Cd₂AsCl (R3m, rhombohedral), under +2.4% of biaxial strain in the (0001) plane (on the ordered crystal's own axes); r2SCAN; calculated highest occupied to lowest unoccupied eigenvalue gap: 0.000 eV
antiperovskite Sr₃PbO (Pm-3m, cubic), neutral lead-site vacancy, 40-atom cell; PBEsol (remark: doubtful: the moment doesn't fit the electron count, so bands are partly filled on this k-mesh); calculated highest occupied to lowest unoccupied eigenvalue gap: 0.000 eV
W₄SSe₇ (Pm, monoclinic), bismuth-for-selenium substitution (site 6 of 7), 14.3% Bi; LDA; calculated highest occupied to lowest unoccupied eigenvalue gap: 0.000 eV
Sn₃STe₂ (P-3m1, trigonal), bismuth-for-tin substitution (next to 6 Te), 1 in 12; WC; calculated highest occupied to lowest unoccupied eigenvalue gap: 0.000 eV
In3P2Sb (P2), neutral P vacancy (site 2 of 3), 24-atom cell; r2SCAN; calculated highest occupied to lowest unoccupied eigenvalue gap: 0.000 eV
ZnCd2Hg3S3Te3 (Cm); HSE06; calculated highest occupied to lowest unoccupied eigenvalue gap: 0.186 eV
InGa₃AlAs₅ (P1, triclinic); PBE+D3; calculated highest occupied to lowest unoccupied eigenvalue gap: 0.151 eV
Mg₂CdZnO₄ (Cmmm, orthorhombic), fluorine-for-oxygen substitution (next to 2 Cd, 2 Mg and 2 Zn), under -2% of biaxial strain in the (110) plane, 12.5% F; vdW-DF-C09; calculated highest occupied to lowest unoccupied eigenvalue gap: 0.000 eV
W₃MoS₈ (Pmm2, orthorhombic), neutral tungsten-site vacancy (site 2 of 3), 24-atom cell; PBE+D3(BJ); calculated highest occupied to lowest unoccupied eigenvalue gap: 0.000 eV
CaMnAsBi (I-4m2, tetragonal), iron-for-manganese substitution, under +3% of biaxial strain in the (001) plane (on the ordered crystal's own axes), 1 in 10; LDA (remark: doubtful: the moment doesn't fit the electron count, so bands are partly filled on this k-mesh); calculated highest occupied to lowest unoccupied eigenvalue gap: 0.000 eV
SiC (C2/m), B substituting for Si (3-fold site), 1 in 36; LDA; calculated highest occupied to lowest unoccupied eigenvalue gap: 0.000 eV
HfTiS₄ (P-3m1, trigonal), bismuth-for-sulfur substitution (next to 3 Ti), 1 in 16; PBE+D3(BJ); calculated highest occupied to lowest unoccupied eigenvalue gap: 0.000 eV
SnGeO₄ (Cmmm, orthorhombic), aluminum-for-germanium substitution, 1 in 4; HSEsol (remark: doubtful: the step to a band edge, which was taken from another method's bands, may not hold here); calculated highest occupied to lowest unoccupied eigenvalue gap: 0.000 eV
YPtSb (F-43m), neutral Y interstitial, 48-atom cell; PBE (remark: doubtful: the moment doesn't fit the electron count, so bands are partly filled on this k-mesh); calculated highest occupied to lowest unoccupied eigenvalue gap: 0.000 eV
In₃GaSe₃S (P3m1, trigonal), germanium-for-indium substitution (site 2 of 3), 1 in 12; PBE+D3(BJ) (remark: doubtful: the moment doesn't fit the electron count, so bands are partly filled on this k-mesh); calculated highest occupied to lowest unoccupied eigenvalue gap: 0.000 eV
Ge₄SeS₃ (Cm, monoclinic), carbon-for-germanium substitution (site 1 of 3), 1 in 16; LDA; calculated highest occupied to lowest unoccupied eigenvalue gap: 0.000 eV